Simulation summary

Formula & Symmetry & System & Method & Remark & Result & expt. \\
\hline
tetragonal Ti3Fe2Ga & No. 123 & - & MS-B86bl & - & N(E) within ~0.2 eV of EF 0.493 states/eV per atom & - \\
tetragonal Cs3RbSe2 & No. 115 & - & DFT-r2SCAN & - & lattice constant a 5.912 Å; lattice parameter c 8.359 Å; density 3.649 g cm⁻³; mean nearest-neighbour (NN) spacing 3.610 Å & - \\
monoclinic indium(III) sulfide (In2S3) & No. 12 & +3% biaxial strain in the (001) plane & DFT (LDA) & - & theoretical VBM–CBM gap 0.74 eV & unstrained In2S3 (β, I41/amd): band gap 2.1 eV (indirect) \\
alpha-SnS & Pnma & -1.5% biaxial strain in the (001) plane & HISS & - & theoretical minimum direct band gap 1.881 eV; energy relative to the unstrained structure 1.576 meV per atom; average in-plane stress (tensile positive) -0.681 GPa & unstrained SnS (orthorhombic, Pnma): smallest direct gap 1.3 eV \\
Pb4CdSe5 & I4/m & - & DFT-PBEsol & - & ω_max(Γ) of the simulation cell 141.7 cm-1 & - \\
cubic boron arsenide (BAs) & No. 225 & - & DFT-r2SCAN & - & N(E) within ~0.2 eV of EF 0.365 states/eV per atom; Fermi-surface average of vF 13.03 10⁵ m/s; ΔE relative to the ZB phase 1035 meV per atom & - \\
α-krypton difluoride & - & at 8 GPa & r²SCAN+D3(BJ) & - & theoretical minimum direct band gap 3.481 eV & - \\
Mo3Ru4Al & Cmmm & - & HSE12 & - & N(E) within ~0.2 eV of EF 0.392 states/eV per atom & - \\
HfZr2VN4 & I4/mmm & - & PET-OMat-S (machine-learned potential) & not the ground state & enthalpy of formation -1.58 eV per atom & - \\
monoclinic In2AlPTe3 & No. 8 & - & r²SCANh & - & V/N 31.1 Å3/atom & - \\
orthorhombic Cd2Sn2SSe2Te & No. 25 & - & r²SCAN+SOC & - & enthalpy of formation -0.45 eV per atom & - \\
Zn2OS & Pmmn & - & DFT (LDA) & - & mh* (harmonic average over directions) 0.536 mₑ; ω_max(Γ) of the simulation cell 535.0 cm-1 & - \\
hexagonal MnSn & No. 191 & - & DFT-PBEsol & - & theoretical VBM–CBM gap 0.00 eV & - \\
akimotoite (magnesium metasilicate) & - & +0.75% uniaxial strain along [1-100] & DFT-r2SCAN & - & energy relative to the unstrained structure 0.592 meV per atom; uniaxial stress σ (positive in tension) 2.878 GPa & - \\
rhombohedral As2SSe2 & No. 166 & -2.25% biaxial strain in the (0001) plane, other dimensions held & rev-vdW-DF2 & - & energy relative to the unstrained structure 11.13 meV per atom; average in-plane stress (tensile positive) -3.631 GPa & - \\
tetragonal Cd2GeTe4 & No. 82 & - & optB88-vdW & - & lowest q = 0 optical phonon frequency ν_opt (minus sign if imaginary) 41.45 cm-1 & - \\
tetragonal Hf2Nb2In & No. 139 & - & HISS & - & N(E) within ~0.2 eV of EF 0.677 states/eV per atom & - \\
tetragonal Pt3Cu & No. 139 & - & DFT (LDA) & - & N(E) within ~0.2 eV of EF 1.205 states/eV per atom; Fermi-surface average of vF 2.658 10⁵ m/s & - \\
cubic Ti3AlN4 & No. 221 & - & DFT-r2SCAN & - & V/N 9.3 Å3/atom & - \\
Sc2HfRu2 & P-3m1 & - & DFT-r2SCAN & without LO-TO splitting & highest phonon wavenumber at q = 0 (without LO–TO splitting) 225 cm-1 & - \\
wurtzite-derived Mg2PN3 & - & +0.5% uniaxial strain along [001] & DFT-r2SCAN & - & static k value 9.2 & - \\
LaPt4Zn & F-43m & - & DFT-HSE06 & doubtful: it includes the strain energy of another functional's geometry & enthalpy of formation -0.92 eV per atom & - \\
SiTe & Cmc21 & -2% biaxial strain in the (010) plane & rVV10 & doubtful: the gap is so narrow that the bands may be crossed or inverted & theoretical minimum direct band gap 0.168 eV & - \\
tetragonal BaAu2O4 & No. 88 & - & DFT-r2SCAN & - & enthalpy of formation -1.22 eV per atom & - \\